DFT results

- gallium zinc oxide (amorphous, 5 Ga per 1 Zn), Ga atom (bonded to 4 O; to 5 O without the defect; 3.11 Å from the defect) at interstitial H (charge -1; as a hydroxyl; nearest metals Ga at 2.4 Å, Ga at 2.5 Å, Ga at 2.6 Å, Ga at 3.1 Å and Ga at 3.2 Å): r2SCAN (remark: such values missed their lab check; a learned potential made the glass; metals trap two of the electrons; includes a lasting rearrangement of the glass; the sign means little, as η is near 1) C_Q (e²qQ/h) of ⁷¹Ga 22.9 MHz, asymmetry parameter η of the electric field gradient tensor 0.96
- 4H-SiC (#186), substitutional lanthanum on the carbon site (La_C), 4H polytype, hexagonal (h) C site, charge +2, 1 unpaired electron, La relaxed off the site, no free-carrier scattering, 1e20 defects/cm³, averaged over directions: HSE06 (partly with r2SCAN force constants) + T-matrix and Boltzmann transport (remark: the same calculation in r2SCAN missed its lab check on dopants that give free carriers; the defect's scattering is probably a little low; leaves out scattering by the defect's spin or reorientation; from a small supercell, whose images affect the defect strongly) decrease in the lattice contribution to the thermal conductivity at 300 K 75 %, additional thermal resistivity at 300 K 6.3 m K/kW
- RuCl4 adsorbed on Al-terminated RuAl(100) precovered with 16.7 H per nm², 1.07 nm² cell: RPBE//rev-vdW-DF2 (remark: the same calculation in rev-vdW-DF2 missed its lab check on clean surfaces; the layer rearranges into a higher form than its reference, and a lower one may exist; it may split as it lands) adsorption energy (negative values indicate binding) -5.19 eV, change in adsorption energy relative to the clean surface (positive = weaker binding) 0.31 eV
- Ni (Fm-3m), step along [011] on the (100) surface, unreconstructed, one layer high, from the vicinal (7 -1 1) surface with terraces 8.6 Å wide, for the Ni atom with 7 neighbours within 2.94 Å: PBEsol outward relaxation perpendicular to the vicinal surface relative to the bulk-terminated position -0.11 Å, mean signed deviation of bond lengths from their bulk values -1.9 %, occupied d-band center relative to the Fermi level -1.67 eV, local magnetic moment 0.74 μB
- fluorinated wurtzite ZnO(10-10), with 11.9 F per nm², ligand transfer F* + ZrCl4 → Cl* + ZrFCl3, which hands Cl to a top Zn atom (originally bonded to 4 F and 1 O), 1.34 nm² cell: rev-vdW-DF2//r2SCAN+rVV10 (remark: not checked against measurements; the surface is metastable, as it has a lower form) energy of the deepest well located, relative to the separated reactants -2.34 eV, ΔE from the most strongly bound state found to the isolated products 1.58 eV
- a bilayer of HfSSe (S-Hf-Se from the bottom) on HfSe2 in AbC BaC stacking, sites lettered from the bottom, anions in capitals, strained to a common lattice: LDA (remark: not checked against measurements) energy measured from that of the AbC AcB stacking sequence -1.61 meV per unit cell, interlayer distance between facing atomic planes 2.947 Å, electrostatic potential offset between vacuum plateaus (top minus bottom) -114.6 mV, interlayer shear mode (SM) frequency for rigid layers 11.6 cm^-1, interlayer breathing mode frequency in the rigid-layer approximation 29.6 cm^-1
- amorphous In-Ga-Zn oxide (In:Ga:Zn = 3:2:1), O atom (bonded to 3 In and 1 Ga; 2.65 Å from the defect) at an O vacancy holding two H (charge +2; as one H on metal and a hydroxyl; the missing O was bonded to 3 In and 1 Ga; nearest metals In at 2.1 Å, In at 2.2 Å, Ga at 2.4 Å, In at 2.4 Å and Ga at 3.7 Å): r2SCAN (remark: such values missed their lab check; a learned potential made the glass; the sign means little, as η is near 1) C_Q(¹⁷O) 1.82 MHz, asymmetry parameter η of the electric field gradient tensor 0.93
- non-crystalline In–Ga–Zn oxide with [In]:[Ga]:[Zn] = 2:3:1, Ga atom (bonded to 4 O at 1.84 to 1.88 Å), defect-free, quenched sample 4: r2SCAN (remark: such values missed their lab check; a learned potential made the glass) C_Q (e²qQ/h) of ⁷¹Ga 11.3 MHz, asymmetry parameter η of the electric field gradient tensor 0.11
- V_N–O pair near the Si3N4/Al0.25Ga0.75N heterointerface on the polar faces, 1.4 Å into the Al0.25Ga0.75N from interface 1, the metal face, (0001), of Al0.25Ga0.75N against Si3N4: HSE06 (remark: one site in one model; one charge is only metastable; this method missed its lab check) thermodynamic charge-state transition energy (+1/-1) from the valence band top of Al0.25Ga0.75N 4.03 eV
- C_O-H complex near the a-HfO2/a-In3GaZn2O8 interface, 2.5 Å into the amorphous In3GaZn2O8 from interface 1: TASK (remark: one site in one model; a metastable level in HSE06; includes a wider rearrangement of the stack; the same calculation in HSE06 missed its lab check) +1/0 CTL referenced to the VBM of amorphous In3GaZn2O8 1.04 eV
- clean GaP(110) slab, reaction SbH3(g) → SbH2* + H* (dissociative adsorption; SbH2 goes to the Ga atom and H to the P atom) at two bonded surface atoms (bare Ga and bare P), 1.25 nm² cell: transition-state theory on HSE06-D3(BJ)//r2SCAN+rVV10 (remark: r2SCAN+rVV10 missed its lab check on barriers) log10 of the reaction rate per free site (s⁻¹) from the gas phase at 1 Torr and 400 °C 1.4, log10 of the reaction rate per free site (s⁻¹) from the gas phase at 1 Torr and 550 °C 1.7, log10 of the reaction rate per free site (s⁻¹) from the gas phase at 1 Torr and 700 °C 1.9, log10 surface reaction rate constant (s⁻¹, from the adsorbed state, 400 °C) 5.4, log10 surface reaction rate constant (s⁻¹, from the adsorbed state, 550 °C) 6.8, log10 surface reaction rate constant (s⁻¹, from the adsorbed state, 700 °C) 7.8
- reaction Mo((CH3)3CN)2(N(CH3)2)2* → Mo((CH3)3CN)2(N(CH3)2)* + N(CH3)2* on Mo(321) precovered with 1.8 (CH3)3CN per nm², 1.67 nm² cell: harmonic transition-state theory on optB88-vdW//rev-vdW-DF2 (remark: the same calculation in rev-vdW-DF2 missed its lab check on clean surfaces' barriers; may be too fast, as any rise to the separated fragments isn't counted) log10 of the reactive sticking coefficient at 300 °C, neglecting site blocking by the layer 0.0
- TaN (#189), Ge in solid solution, rich limits set by the pure elements or spontaneous vacancies, ignoring other compounds: r2SCAN (remark: not checked against measurements; may not be converged with the cell's size; this route is in doubt) equilibrium E_a for interstitial diffusion from the ground-state site, Ta-rich 7.85 eV, equilibrium E_a for interstitial diffusion from the ground-state site, N-rich 10.55 eV
- gas-phase ligand-exchange reaction Ta(CH3)3Cl2 + Ga(CH3)3 → Ta(CH3)4Cl + Ga(CH3)2Cl: PBE0-D3(BJ)//ωB97X-D3(BJ) (remark: not checked against measurements) heat of reaction ΔH at 298 K 46.5 kJ mol⁻¹
- otherwise H-passivated Ge(001)-2×1 surface, reaction Si3H8(g) → SiH(SiH3)2* + H* (dissociative adsorption; SiH(SiH3)2 goes to the Ge atom and H to the Sn atom) at the two atoms of one dimer (bare Ge and bare Sn), 2.56 nm² cell: r2SCAN+rVV10 interatomic distance of the newly created Si-Ge bond in the reaction product 2.40 Å, interatomic distance of the newly created H-Sn bond in the reaction product 1.72 Å
- N2TaTi (I4_1/amd, no. 141), vacancy-assisted Ag migration, ordered compound, not a random alloy, X_N–V_N pair (X = migrating atom): r2SCAN silver Bader net charge in the minimum-energy state -0.81 e, magnetic moment of Ag in the lowest-energy state 0 μB, relaxation volume Ω_rel of the lowest-energy state 12.7 Å^3, nearest silver-titanium separation in the lowest-energy state 2.36 Å, nearest silver-tantalum separation in the lowest-energy state 2.48 Å, nearest silver-nitrogen separation in the lowest-energy state 2.86 Å
- reactant complex of the gas-phase ligand exchange SiH(N(CH3)2)3 + AlCl3 → SiHCl(N(CH3)2)2 + Al(N(CH3)2)Cl2, singlet: PW6B95-D3(BJ)//ωB97X-D3(BJ) (remark: not checked against measurements) enthalpy change from the free reactants at 298 K -156.4 kJ mol⁻¹
- CH3CH2I* on Cl-precovered Ru(0001), 5.9 Cl nm⁻², 1.02 nm² cell: rev-vdW-DF2 net Bader charge of the adsorbate 0.23 e, adsorption-induced work function shift Δφ -0.83 eV, largest harmonic frequency of the adsorbed species 3089 cm^-1
- FE Hf0.5Zr0.5O2(111) (Pca2_1) between (111)-oriented platinum plates with no voltage across them, 6 cation planes thick, ordered alloy, fcc Pt strained to fit the film, abrupt single-domain model, polarization counted from cubic fluorite, with 1/2 N added for each outermost cation at its top interface, polarized away from the top interface: TASK on r2SCAN+rVV10 geometries (remark: not checked against measurements; an electrode reconstructed; an electrode reconstructed in the reference capacitor) ΔΦ_Bn (top interface, vs. stoichiometric interface) 0.51 eV
- Al4Sb3As (#215), substitutional germanium on the antimony site (Ge_Sb), an ordered alloy: r2SCAN+rVV10 with HSE06 band edges (remark: this method missed its lab check) most positive stable charge 0.00 e, lowest charge state that is stable -1 e
- otherwise clean GaN(10-10) under −1.5% in-plane strain, reaction H* + H* → H2(g) (recombinative desorption) at two bonded surface atoms (Ga-H and N-H), 1.28 nm² cell: transition-state theory on HSE06-D3(BJ)//r2SCAN+rVV10 (remark: r2SCAN+rVV10 missed its lab check on barriers) log₁₀ of the first-order rate constant for barrier crossing at 700 °C, in s⁻¹ 0.7, log₁₀ of the first-order rate constant for barrier crossing at 900 °C, in s⁻¹ 2.9, log₁₀ of the first-order rate constant for barrier crossing at 1100 °C, in s⁻¹ 4.4
- H interstitial close to the SiO2/Si(001) interface, 1.5% biaxially strained in tension, 1.2 Å into the amorphous SiO2 from interface 1, bonded to 1 Si at charge +1, bonded to 1 H at charge -1: HSE06 (remark: one site in one model; shallow levels aren't counted; includes a wider rearrangement of the stack) stable defect charge state q from VBM to CBM of Si 1 e
- RP-structured Ba5Ti4O13, stress-free, space group Fmm2, the ideal Ruddlesden-Popper cell's axes a ≤ b: r2SCAN+rVV10 (remark: not checked against measurements; the cell is polar, so this may be a frozen ferroelectric's response) ionic polarisation using formal charges 17.4 μC/cm²
- missing O atom near the interface of an Al2O3 film on Al0.25Ga0.75N(0001), 1.7 Å into the amorphous Al2O3 from interface 2, the N face, (000-1), of Al0.25Ga0.75N against Al2O3, total charge +1, reaction: H in the O vacancy → the vacancy + H on a nearby anion: HSE06 (remark: one path at one site in one model; the products have a lower arrangement; not checked against measurements) reaction energy 2.46 eV